First-principles data

DFT (r2SCAN) predicts that Ca2Pt2Zn (space group C2/c) has an interband ε2 (3 eV) of 10 and an interband ε2 (5 eV) of 6.1.
DFT (r2SCAN) predicts that Y3Mg3IrCuAu (space group P-6) has an interband ε2 (0.5 eV) of 81, an interband ε2 (0.75 eV) of 59, an interband ε2 (1 eV) of 40, an interband ε2 (1.25 eV) of 22, an interband ε2 (1.5 eV) of 19 and an interband ε2 (2 eV) of 18.
DFT (r2SCAN) predicts that Ag2Al13 (space group P-1) has an interband ε2 (0.5 eV) of 218, an interband ε2 (0.75 eV) of 106, an interband ε2 (1 eV) of 58, an interband ε2 (1.25 eV) of 41, an interband ε2 (1.5 eV) of 33 and an interband ε2 (2 eV) of 28.
DFT (r2SCAN) predicts that CoNiAs4 (space group P2/m) has an interband ε2 (0.5 eV) of 8.6, an interband ε2 (0.75 eV) of 13, an interband ε2 (1 eV) of 13, an interband ε2 (1.25 eV) of 23, an interband ε2 (1.5 eV) of 22 and an interband ε2 (2 eV) of 24.
DFT (r2SCAN) gives NbPd9Al2 (space group P4/mmm) an interband ε2 (3 eV) of 17 and an interband ε2 (5 eV) of 6.2.
DFT (r2SCAN) gives Zn3InGa2 (space group C2/m) an interband ε2 (0.5 eV) of 174, an interband ε2 (0.75 eV) of 111, an interband ε2 (1 eV) of 75, an interband ε2 (1.25 eV) of 60, an interband ε2 (1.5 eV) of 47 and an interband ε2 (2 eV) of 29.
DFT (r2SCAN) predicts that Mg3Au4Al7 (space group C2/m) has an interband ε2 (0.5 eV) of 87, an interband ε2 (0.75 eV) of 68, an interband ε2 (1 eV) of 60, an interband ε2 (1.25 eV) of 45, an interband ε2 (1.5 eV) of 33 and an interband ε2 (2 eV) of 23.
DFT (r2SCAN) predicts that SrZn2Sn2 (space group I4/mmm) has an interband ε2 (3 eV) of 21 and an interband ε2 (5 eV) of 4.7.
DFT (r2SCAN) predicts that Sc3RhSi3 (space group C2/m) has an interband ε2 (3 eV) of 14 and an interband ε2 (5 eV) of 10.
DFT (r2SCAN) predicts that YbHg3 (space group P6_3/mmc) has an interband ε2 (0.5 eV) of 127, an interband ε2 (0.75 eV) of 79, an interband ε2 (1 eV) of 40, an interband ε2 (1.25 eV) of 23, an interband ε2 (1.5 eV) of 15 and an interband ε2 (2 eV) of 17.
DFT (r2SCAN) predicts that Pd5PtCu2 (space group Pbam) has an interband ε2 (3 eV) of 9.9 and an interband ε2 (5 eV) of 4.8.
r²SCAN+rVV10 gives tellurium (space group Pm-3m) an interband ε2 (3 eV) of 0.20 and an interband ε2 (5 eV) of 0.10.
DFT (r2SCAN) gives BaCa3Zn4 (space group P4/mmm) an interband ε2 (3 eV) of 4.7 and an interband ε2 (5 eV) of 2.9.
DFT (r2SCAN) predicts that Ti3Ni20B6 (space group Fm-3m) has an interband ε2 (3 eV) of 16 and an interband ε2 (5 eV) of 7.9.
DFT (r2SCAN) predicts that YCoAl2 (space group Cmcm) has an interband ε2 (3 eV) of 12 and an interband ε2 (5 eV) of 7.9.
DFT (r2SCAN) predicts that La2Ir3PtGa4 (space group P-4m2) has an interband ε2 (0.5 eV) of 65, an interband ε2 (0.75 eV) of 43, an interband ε2 (1 eV) of 36, an interband ε2 (1.25 eV) of 26, an interband ε2 (1.5 eV) of 24 and an interband ε2 (2 eV) of 16.
DFT (r2SCAN) predicts that Mg2Pd21P6 (space group Fm-3m) has an interband ε2 (0.5 eV) of 98, an interband ε2 (0.75 eV) of 39, an interband ε2 (1 eV) of 34, an interband ε2 (1.25 eV) of 45, an interband ε2 (1.5 eV) of 29 and an interband ε2 (2 eV) of 18.
DFT (r2SCAN) predicts that ZrCoIrSn (space group F-43m) has an interband ε2 (3 eV) of 24 and an interband ε2 (5 eV) of 14.
DFT (r2SCAN) predicts that RhSi2 (space group Cmce) has an interband ε2 (0.5 eV) of 50, an interband ε2 (0.75 eV) of 41, an interband ε2 (1 eV) of 22, an interband ε2 (1.25 eV) of 14, an interband ε2 (1.5 eV) of 15 and an interband ε2 (2 eV) of 12.
DFT (r2SCAN) predicts that Sr3Zn3Al8 (space group Immm) has an interband ε2 (3 eV) of 16 and an interband ε2 (5 eV) of 3.8.
DFT (r2SCAN) gives Mn6FeRu (space group Cmmm) an interband ε2 (0.5 eV) of 36, an interband ε2 (0.75 eV) of 39, an interband ε2 (1 eV) of 42, an interband ε2 (1.25 eV) of 39, an interband ε2 (1.5 eV) of 31 and an interband ε2 (2 eV) of 28.
DFT (r2SCAN) gives Ti2Au6Al (space group P42/mnm) an interband ε2 (3 eV) of 19 and an interband ε2 (5 eV) of 11.
DFT (r2SCAN) predicts that Cu2SnSe2S (space group Cmc2_1) has an interband ε2 (3 eV) of 6.2 and an interband ε2 (5 eV) of 7.4.
DFT (r2SCAN) predicts that Y2Pd4GaAl3 (space group P-4m2) has an interband ε2 (0.5 eV) of 101, an interband ε2 (0.75 eV) of 41, an interband ε2 (1 eV) of 24, an interband ε2 (1.25 eV) of 17, an interband ε2 (1.5 eV) of 14 and an interband ε2 (2 eV) of 8.1.
DFT (r2SCAN) predicts that VMo2 (space group Cmcm) has an interband ε2 (0.5 eV) of 55, an interband ε2 (0.75 eV) of 41, an interband ε2 (1 eV) of 40, an interband ε2 (1.25 eV) of 39, an interband ε2 (1.5 eV) of 34 and an interband ε2 (2 eV) of 28.
DFT (r2SCAN) predicts that D03 Fe3Ni has an interband ε2 (0.5 eV) of 7.9, an interband ε2 (0.75 eV) of 23, an interband ε2 (1 eV) of 32, an interband ε2 (1.25 eV) of 35, an interband ε2 (1.5 eV) of 28 and an interband ε2 (2 eV) of 21.
DFT (r2SCAN) predicts that ZrNbAg2Ge4 (space group P4mm) has an interband ε2 (0.5 eV) of 21, an interband ε2 (0.75 eV) of 36, an interband ε2 (1 eV) of 38, an interband ε2 (1.25 eV) of 40, an interband ε2 (1.5 eV) of 34 and an interband ε2 (2 eV) of 31.
DFT (r2SCAN) predicts that LaNiRhSi2 (space group P4/nmm) has an interband ε2 (0.5 eV) of 49, an interband ε2 (0.75 eV) of 48, an interband ε2 (1 eV) of 36, an interband ε2 (1.25 eV) of 25, an interband ε2 (1.5 eV) of 18 and an interband ε2 (2 eV) of 14.
DFT (r2SCAN) predicts that YPt2Al3 (space group C2/m) has an interband ε2 (3 eV) of 8.1 and an interband ε2 (5 eV) of 7.6.
DFT (r2SCAN) gives BaPdPtAs2 (space group I4/mmm) an interband ε2 (3 eV) of 8.7 and an interband ε2 (5 eV) of 7.2.
DFT (r2SCAN) predicts that ScCoNiAl (space group F-43m) has an interband ε2 (0.5 eV) of 23, an interband ε2 (0.75 eV) of 28, an interband ε2 (1 eV) of 27, an interband ε2 (1.25 eV) of 26, an interband ε2 (1.5 eV) of 21 and an interband ε2 (2 eV) of 18.
DFT (r2SCAN) gives CaMg2Ga6 (space group Immm) an interband ε2 (0.5 eV) of 36, an interband ε2 (0.75 eV) of 22, an interband ε2 (1 eV) of 13, an interband ε2 (1.25 eV) of 13, an interband ε2 (1.5 eV) of 25 and an interband ε2 (2 eV) of 39.